Calculated properties

Ti4O5 (I4/m) / DFT-r2SCAN / density of states within about 0.4 eV of the Fermi energy 0.493 states/eV per atom
Y₃ScAl₄ (P4/mmm), Al-site Sn (8-fold site), 1 out of 16 / r2SCAN+D3(BJ) / density of states within about 0.4 eV of the Fermi energy 0.508 states/eV per atom
Mg₆In₂N (Fm3̄m) / DFT-r2SCAN / density of states within about 0.4 eV of the Fermi energy 0.386 states/eV per atom
Mo₄AlGeC₂ (Amm2) / r2SCAN+rVV10 / density of states within about 0.4 eV of the Fermi energy 0.567 states/eV per atom
MgPtAgGa (F4̄3m), Mg-site In, 1 out of 8 / r2SCAN+SOC / density of states within about 0.4 eV of the Fermi energy 0.306 states/eV per atom
Ru₇Ir₃ (P6̄m2) / PBEsol+SOC / density of states within about 0.4 eV of the Fermi energy 0.890 states/eV per atom
Mo2GeSi3 (P4mm), Ga substituting for Ge, 1 in 4 / TPSS / density of states within about 0.4 eV of the Fermi energy 0.223 states/eV per atom
Ti₄AuIn₃ (P4/mmm), In-site Zn (site 2 of 2), 1 out of 12 / DFT-HSE06 / density of states within about 0.4 eV of the Fermi energy 0.630 states/eV per atom
Ti₆Pb₂O (P3̄m1), Pb-site Sn, 1 out of 6 / DFT-PBEsol / density of states within about 0.4 eV of the Fermi energy 1.043 states/eV per atom
HfNbS₂Te₂ (Cm) / r2SCAN+D3(BJ) (remark: doubtful: the average over energy may be far from the value at the Fermi level itself, and can even change the other way) / density of states within about 0.4 eV of the Fermi energy 0.457 states/eV per atom
InGa₃B₂As₆ (Pm) / GAM / density of states within about 0.4 eV of the Fermi energy 0.053 states/eV per atom
TaVSi2As2 (P4mm), neutral Si vacancy, 24-atom cell / MS-PBEl / density of states within about 0.4 eV of the Fermi energy 0.376 states/eV per atom
Pd₅SnGe (P4/mmm), neutral Sn antisite on the Pd site (12-fold site), 28-site supercell / DFT-PBEsol / density of states within about 0.4 eV of the Fermi energy 0.327 states/eV per atom
Ta₃NbNi₈Cu₄ (Fmm2) / DFT-r2SCAN / density of states within about 0.4 eV of the Fermi energy 0.547 states/eV per atom / alloy formation enthalpy from the Pmmn parent compounds NbNi₂Cu and TaNi₂Cu 0.051 meV atom⁻¹
LuCo₃B₂ (P6/mmm), neutral H interstitial defect, 36-site supercell / EV93 / density of states within about 0.4 eV of the Fermi energy 0.566 states/eV per atom
Ca2ScAg3 (P4/mmm), In substituting for Ag (14-fold site), 1 in 12 / HISS / density of states within about 0.4 eV of the Fermi energy 0.573 states/eV per atom
NbRh (P4/mmm) / mBEEF / density of states within about 0.4 eV of the Fermi energy 0.850 states/eV per atom
TiAl₂ (I4/mmm) / rSCAN / density of states within about 0.4 eV of the Fermi energy 0.576 states/eV per atom
Cr3Si-type Mo₃Al, Mo-site Bi, dopant: Bi, 16.7% / OFR2 / density of states within about 0.4 eV of the Fermi energy 0.780 states/eV per atom
Pd6AgBi (P4/mmm), neutral Ag interstitial, 32-atom cell / DFT-HSE06 / density of states within about 0.4 eV of the Fermi energy 0.401 states/eV per atom
Au₆Cu₅ (Immm), Au-site Cd (next to 5 Au and 6 Cu), 1 out of 18 / DFT-PBEsol / density of states within about 0.4 eV of the Fermi energy 0.292 states/eV per atom
Pt5NiAl9 (P3m1), neutral Al vacancy (site 4 of 9), 45-atom cell / DFT-PBEsol (remark: doubtful) / density of states within about 0.4 eV of the Fermi energy 0.248 states/eV per atom
NbIr7 (Fm-3m), neutral Nb vacancy, 32-atom cell / LDA+SOC / density of states within about 0.4 eV of the Fermi energy 0.851 states/eV per atom
Ti₂NbIn (P4/mmm), neutral In antisite on the Nb site, 32-site supercell / DFT-PBEsol / density of states within about 0.4 eV of the Fermi energy 0.984 states/eV per atom